Simulation summary

amorphous In-Ga-Zn oxide (In:Ga:Zn = 1:4:1), O atom (bonded to 1 In and 2 Ga at 1.80 to 2.31 Å), defect-free, quenched sample 6 | HSE06 on r2SCAN geometries (remark: such values missed their lab check; a learned potential made the glass; the sign means little, as η is near 1) | NQCC C_Q for ¹⁷O -5.45 MHz
amorphous In-Ga oxide (In:Ga = 2:1), O atom (bonded to 3 In and 1 Ga; to 2 In and 1 Ga without the defect; 3.87 Å from the defect) at interstitial H (charge +1; as a hydroxyl; nearest metals In at 2.5 Å, In at 2.6 Å, Ga at 2.6 Å, In at 3.0 Å and In at 3.3 Å) | DFT (r2SCAN) (remark: such values missed their lab check; a learned potential made the glass) | NQCC C_Q for ¹⁷O -3.35 MHz | η (EFG) 0.79
amorphous oxide of In and Ga in the atomic ratio 3:1, O atom (bonded to 2 In and 1 Ga; 3.49 Å from the defect) at interstitial H (charge -1; as a hydroxyl; nearest metals In at 2.3 Å, In at 2.4 Å, In at 2.7 Å, In at 2.9 Å and In at 2.9 Å) | LAK on r2SCAN geometries (remark: such values missed their lab check; a learned potential made the glass; metals trap two of the electrons, and in HSE06 such forms are almost never as stable as charge +1) | NQCC C_Q for ¹⁷O 5.35 MHz
amorphous oxide of In and Zn in the atomic ratio 1:5, O atom (bonded to 1 In and 3 Zn; 2.65 Å from the defect) at an O vacancy holding one H (charge -1; as H on metal; the missing O was bonded to 1 In and 3 Zn; nearest metals Zn at 1.8 Å, Zn at 2.0 Å, Zn at 2.2 Å, In at 2.7 Å and Zn at 3.0 Å) | HSE06 on r2SCAN geometries (remark: such values missed their lab check; a learned potential made the glass; it may ionize in a larger cell; metals trap two of the electrons, and in HSE06 such forms are almost never as stable as charge +1; includes a lasting rearrangement of the glass) | NQCC C_Q for ¹⁷O 1.32 MHz
amorphous In-Ga-Zn oxide (In:Ga:Zn = 1:2:1), O atom (bonded to 1 In and 2 Ga; 2.81 Å from the defect) at an O vacancy (charge 0; the missing O was bonded to 1 In, 1 Ga and 1 Zn; nearest metals In at 1.3 Å, Ga at 1.7 Å, Zn at 3.2 Å, In at 3.4 Å and Zn at 3.5 Å) | HSE06 on r2SCAN geometries (remark: such values missed their lab check; a learned potential made the glass; includes a lasting rearrangement of the glass) | NQCC C_Q for ¹⁷O 6.40 MHz
amorphous oxide of Ga and Zn in the atomic ratio 1:1, O atom (bonded to 2 Ga and 1 Zn; 2.89 Å from the defect) at an O vacancy holding one H (charge -1; as H on metal; the missing O was bonded to 2 Ga and 1 Zn; nearest metals Ga at 1.8 Å, Ga at 1.8 Å, Zn at 2.4 Å, Zn at 3.0 Å and Zn at 3.3 Å) | DFT (r2SCAN) (remark: such values missed their lab check; a learned potential made the glass; metals trap two of the electrons) | NQCC C_Q for ¹⁷O 4.28 MHz | η (EFG) 0.68
amorphous Ga$_{2}$O$_{3}$, O atom (bonded to 3 Ga at 1.86 to 1.90 Å), defect-free, quenched sample 6 | HSE06 on r2SCAN geometries (remark: such values missed their lab check; a learned potential made the glass) | NQCC C_Q for ¹⁷O 6.48 MHz
amorphous 3:2:1 indium-gallium-zinc oxide, O atom (bonded to 2 In and 1 Ga; 3.43 Å from the defect) at an O vacancy (charge +2; the missing O was bonded to 1 In and 2 Ga; nearest metals In at 1.9 Å, Ga at 2.2 Å, Ga at 2.7 Å, Ga at 3.4 Å and Ga at 3.5 Å) | HSE06 on r2SCAN geometries (remark: such values missed their lab check; a learned potential made the glass; includes a lasting rearrangement of the glass) | NQCC C_Q for ¹⁷O 5.81 MHz
amorphous oxide of Ga and Zn in the atomic ratio 1:2, O atom (bonded to 1 Ga and 2 Zn; to 1 Ga and 3 Zn without the defect; 3.24 Å from the defect) at interstitial H (charge -1; as a hydroxyl; nearest metals Ga at 2.5 Å, Zn at 2.6 Å, Zn at 2.7 Å, Zn at 2.8 Å and Ga at 2.8 Å) | DFT (r2SCAN) (remark: such values missed their lab check; a learned potential made the glass; metals trap two of the electrons, and in HSE06 such forms are almost never as stable as charge +1; the sign means little, as η is near 1) | NQCC C_Q for ¹⁷O -4.94 MHz | η (EFG) 0.98
amorphous 2:1:3 indium-gallium-zinc oxide, O atom (bonded to 2 In, 1 Ga and 1 Zn; 3.39 Å from the defect) at an O vacancy (charge +2; the missing O was bonded to 3 In and 1 Zn; nearest metals In at 2.3 Å, In at 2.3 Å, In at 2.4 Å, Zn at 2.8 Å and Zn at 3.3 Å) | LAK on r2SCAN geometries (remark: such values missed their lab check; a learned potential made the glass) | NQCC C_Q for ¹⁷O -1.11 MHz
amorphous oxide of In and Ga in the atomic ratio 1:1, O atom (bonded to 2 In and 1 Ga; 3.04 Å from the defect) at an O vacancy (charge 0; the missing O was bonded to 3 In and 1 Ga; nearest metals In at 1.6 Å, In at 2.0 Å, Ga at 2.4 Å, In at 2.4 Å and In at 3.7 Å) | HSE06 on r2SCAN geometries (remark: such values missed their lab check; a learned potential made the glass) | NQCC C_Q for ¹⁷O 5.43 MHz
amorphous oxide of Ga and Zn in the atomic ratio 1:5, O atom (bonded to 4 Zn; 2.42 Å from the defect) at an O vacancy holding one H (charge -1; as H on metal; the missing O was bonded to 1 Ga and 3 Zn; nearest metals Ga at 1.7 Å, Zn at 1.8 Å, Zn at 2.3 Å, Zn at 2.6 Å and Zn at 3.1 Å) | LAK on r2SCAN geometries (remark: such values missed their lab check; a learned potential made the glass; it may ionize in a larger cell; metals trap two of the electrons, and in HSE06 such forms are almost never as stable as charge +1; the sign means little, as η is near 1) | NQCC C_Q for ¹⁷O 1.33 MHz
amorphous InGaZnO4 of low density (5.53 g/cm³), O atom (bonded to 3 In and 1 Ga; to 3 In without the defect; 3.04 Å from the defect) at an O vacancy with one H 4.3 Å away (charge +1; as H on metal; the missing O was bonded to 3 Ga and 1 Zn; the metals nearest to the vacant site are Ga at 2.1 Å, Zn at 2.2 Å, Ga at 2.4 Å, Ga at 2.5 Å and Ga at 3.1 Å) | HSE06 on r2SCAN geometries (remark: such values missed their lab check; a learned potential made the glass; the structure isn't a minimum in HSE06) | NQCC C_Q for ¹⁷O 2.32 MHz
amorphous 3:1:1 indium-gallium-zinc oxide, O atom (bonded to 4 In; 3.77 Å from the defect) at an O vacancy holding two H (charge +2; as one H on metal and a hydroxyl; the missing O was bonded to 4 In; nearest metals In at 2.1 Å, In at 2.5 Å, In at 2.6 Å, In at 3.1 Å and In at 3.7 Å) | LAK on r2SCAN geometries (remark: such values missed their lab check; a learned potential made the glass) | NQCC C_Q for ¹⁷O -1.21 MHz
amorphous oxide of In and Zn in the atomic ratio 5:1, O atom (bonded to 3 In; 2.62 Å from the defect) at an O vacancy (charge +2; the missing O was bonded to 4 In; nearest metals In at 2.1 Å, In at 2.4 Å, In at 2.6 Å, In at 3.1 Å and In at 3.1 Å) | DFT (r2SCAN) (remark: such values missed their lab check; a learned potential made the glass) | NQCC C_Q for ¹⁷O 5.19 MHz | η (EFG) 0.60
amorphous In-Ga-Zn oxide (In:Ga:Zn = 1:3:2), O atom (bonded to 1 In and 2 Ga at 1.81 to 2.17 Å), defect-free, quenched sample 6 | DFT (r2SCAN) (remark: such values missed their lab check; a learned potential made the glass) | NQCC C_Q for ¹⁷O 4.83 MHz | η (EFG) 0.14
amorphous oxide of Ga and Zn in the atomic ratio 5:1, O atom (bonded to 3 Ga at 1.85 to 1.95 Å), defect-free, quenched sample 3 | DFT (r2SCAN) (remark: such values missed their lab check; a learned potential made the glass) | NQCC C_Q for ¹⁷O 4.94 MHz | η (EFG) 0.35
amorphous oxide of In and Zn in the atomic ratio 2:1, O atom (bonded to 4 In; 2.97 Å from the defect) at interstitial H (charge -1; as H on metal; nearest metals In at 1.8 Å, In at 1.9 Å, Zn at 2.6 Å, In at 3.2 Å and Zn at 3.5 Å) | DFT (r2SCAN) (remark: such values missed their lab check; a learned potential made the glass; usually not the lowest form at this charge) | NQCC C_Q for ¹⁷O 1.33 MHz | η (EFG) 0.28
amorphous oxide of In and Ga in the atomic ratio 1:5, O atom (bonded to 1 In and 2 Ga; 3.48 Å from the defect) at interstitial H (charge +1; as a hydroxyl; nearest metals Ga at 2.5 Å, Ga at 2.6 Å, In at 2.8 Å, Ga at 2.8 Å and In at 2.9 Å) | HSE06 on r2SCAN geometries (remark: such values missed their lab check; a learned potential made the glass) | NQCC C_Q for ¹⁷O 5.06 MHz
amorphous 2:1:1 indium-gallium-zinc oxide, O atom (bonded to 2 In and 2 Zn at 1.99 to 2.21 Å), defect-free, quenched sample 8 | HSE06 on r2SCAN geometries (remark: such values missed their lab check; a learned potential made the glass) | NQCC C_Q for ¹⁷O -2.27 MHz
amorphous In-Zn oxide (In:Zn = 1:2), O atom (bonded to 4 Zn; 3.13 Å from the defect) at an O vacancy (charge 0; the missing O was bonded to 1 In and 3 Zn; nearest metals Zn at 1.6 Å, In at 1.6 Å, Zn at 2.2 Å, Zn at 2.8 Å and In at 3.3 Å) | DFT (r2SCAN) (remark: such values missed their lab check; a learned potential made the glass; it may ionize in a larger cell) | NQCC C_Q for ¹⁷O -2.51 MHz | η (EFG) 0.60
amorphous 10:1:1 indium-gallium-zinc oxide, O atom (bonded to 3 In and 1 Zn; 2.93 Å from the defect) at an O vacancy (charge 0; the missing O was bonded to 4 In; nearest metals In at 1.4 Å, In at 2.1 Å, In at 2.2 Å, In at 2.5 Å and In at 3.8 Å) | LAK on r2SCAN geometries (remark: such values missed their lab check; a learned potential made the glass; it may ionize in a larger cell) | NQCC C_Q for ¹⁷O 2.04 MHz
amorphous In$_{2}$O$_{3}$, O atom (bonded to 3 In; 2.82 Å from the defect) at interstitial H (charge -1; as a hydroxyl; nearest metals In at 2.5 Å, In at 2.6 Å, In at 2.8 Å, In at 2.8 Å and In at 3.0 Å) | LAK on r2SCAN geometries (remark: such values missed their lab check; a learned potential made the glass; it may ionize in a larger cell; metals trap two of the electrons, and in HSE06 such forms are almost never as stable as charge +1; includes a lasting rearrangement of the glass) | NQCC C_Q for ¹⁷O 3.12 MHz
amorphous In-Ga-Zn oxide (In:Ga:Zn = 1:1:2), O atom (bonded to 2 In and 2 Zn; 3.54 Å from the defect) at an O vacancy (charge +2; the missing O was bonded to 1 Ga and 3 Zn; nearest metals Zn at 2.1 Å, Zn at 2.3 Å, Ga at 2.9 Å, Zn at 2.9 Å and Zn at 3.4 Å) | LAK on r2SCAN geometries (remark: such values missed their lab check; a learned potential made the glass) | NQCC C_Q for ¹⁷O 1.63 MHz
amorphous oxide of In and Zn in the atomic ratio 1:1, O atom (bonded to 2 In and 1 Zn; 3.41 Å from the defect) at an O vacancy with one H 2.0 Å away (charge -1; as H on metal; the missing O was bonded to 1 In and 3 Zn; the metals nearest to the vacant site are In at 1.6 Å, Zn at 1.9 Å, Zn at 2.1 Å, Zn at 2.6 Å and Zn at 3.3 Å) | DFT (r2SCAN) (remark: such values missed their lab check; a learned potential made the glass; it may ionize in a larger cell; metals trap two of the electrons, and in HSE06 such forms are almost never as stable as charge +1) | NQCC C_Q for ¹⁷O 5.44 MHz | η (EFG) 0.37
amorphous oxide of Ga and Zn in the atomic ratio 2:1, O atom (bonded to 3 Ga at 1.86 to 1.93 Å), defect-free, quenched sample 6 | DFT (r2SCAN) (remark: such values missed their lab check; a learned potential made the glass) | NQCC C_Q for ¹⁷O 5.23 MHz | η (EFG) 0.16
amorphous 4:1:1 indium-gallium-zinc oxide, O atom (bonded to 2 In and 1 Ga; 3.49 Å from the defect) at an O vacancy (charge 0; the missing O was bonded to 3 In; nearest metals In at 1.5 Å, In at 2.3 Å, In at 2.8 Å, In at 3.8 Å and In at 3.9 Å) | LAK on r2SCAN geometries (remark: such values missed their lab check; a learned potential made the glass; includes a lasting rearrangement of the glass) | NQCC C_Q for ¹⁷O 3.62 MHz
amorphous oxide of In and Zn in the atomic ratio 1:3, O atom (neighbours In at 2.06 Å (which has 6 O), In at 2.07 Å (6 O), In at 2.08 Å (6 O); 3.86 Å from the defect) at an O vacancy holding one H (charge -1; as H on metal; the missing O was bonded to 1 In and 3 Zn; nearest metals Zn at 1.9 Å, Zn at 2.1 Å, Zn at 2.1 Å, In at 2.2 Å and Zn at 3.1 Å) | HSE06 on r2SCAN geometries (remark: such values missed their lab check; a learned potential made the glass; it may ionize in a larger cell; metals trap two of the electrons, and in HSE06 such forms are almost never as stable as charge +1) | NQCC C_Q for ¹⁷O 4.71 MHz | η (EFG) 0.80
amorphous In-Ga-Zn oxide (In:Ga:Zn = 2:3:1), O atom (bonded to 1 In, 1 Ga and 1 Zn; 3.05 Å from the defect) at an O vacancy holding one H (charge -1; as H on metal; the missing O was bonded to 1 In, 2 Ga and 1 Zn; nearest metals Ga at 1.6 Å, Ga at 1.8 Å, Zn at 2.5 Å, In at 2.8 Å and Ga at 3.3 Å) | DFT (r2SCAN) (remark: such values missed their lab check; a learned potential made the glass; metals trap two of the electrons, and in HSE06 such forms are almost never as stable as charge +1) | NQCC C_Q for ¹⁷O 4.61 MHz | η (EFG) 0.51
amorphous oxide of In and Ga in the atomic ratio 1:2, O atom (bonded to 3 Ga at 1.84 to 1.96 Å), defect-free, quenched sample 6 | DFT (r2SCAN) (remark: such values missed their lab check; a learned potential made the glass) | NQCC C_Q for ¹⁷O 6.02 MHz | η (EFG) 0.31
amorphous 1:1:4 indium-gallium-zinc oxide, O atom (bonded to 2 In, 1 Ga and 1 Zn; 3.96 Å from the defect) at an O vacancy holding one H (charge -1; as H on metal; the missing O was bonded to 1 In and 2 Zn; nearest metals Zn at 1.6 Å, Zn at 1.8 Å, In at 1.8 Å, In at 2.8 Å and Zn at 2.8 Å) | DFT (r2SCAN) (remark: such values missed their lab check; a learned potential made the glass; metals trap two of the electrons, and in HSE06 such forms are almost never as stable as charge +1) | NQCC C_Q for ¹⁷O -2.33 MHz | η (EFG) 0.67